crystal & symmetry & system & method & remark & A$_{iso}$(⁵⁷Fe) [MHz] & ⁵⁷Fe dipolar hyperfine parameter A$_{dip}$ (A∥ = A$_{iso}$ + 2A_dip) [MHz] \\
\hline
wurtzite GaN & - & (Fe$_\text{Ga}$–Zn$_\text{Ga}$) defect complex, charge 0, spin 2, about C1 symmetry, nucleus: Fe with 4 N at 1.87 to 1.95 Å, part of the defect and with the most spin & DD-PBE0 on HSE06 geometries & transition-metal guests' couplings missed their lab check; the orbital term is left out, and may be large & -14.4 & 1.97 \\
HfSiO$_4$ & I4$_1$/amd & point defect Fe$_\text{Hf}$, charge +1, spin 7/2, about C1 symmetry, nucleus: Fe with 6 O at 1.98 to 2.18 Å, part of the defect and with the most spin & HSE06 & transition-metal guests' couplings missed their lab check; the orbital term is left out, and may be large & -16.3 & 0.09 \\
MgO & Fm$\bar{3}$m & point defect Fe$_\text{Mg}$, charge 0, spin 2, about C2h symmetry, nucleus: Fe with 6 O at 2.12 to 2.15 Å, part of the defect and with the most spin & r2SCAN on HSE06 geometries & transition-metal guests' couplings missed their lab check; the orbital term is left out, and may be large & -17.2 & 5.38 \\
monoclinic Ga$_2$O$_3$ & - & (Fe$_\text{Ga}$–Li$_\text{Ga}$) defect complex, charge +1, spin 3, on the Ga site with 4 O at a mean 1.84 Å and the Ga site with 6 O at a mean 2.00 Å, about C1 symmetry, nucleus: Fe with 6 O at 1.71 to 2.13 Å, part of the defect and with the most spin & PBEsol on HSE06 geometries & transition-metal guests' couplings missed their lab check; not a gapped ground state in this method; the orbital term is left out, and may be large & -9.65 & -2.90 \\